Calculated properties

Task: estimate the r²SCAN result for LaTaON2 (space group I212121) (remark: without LO-TO splitting).
Answer: highest zone-center phonon 959 cm-1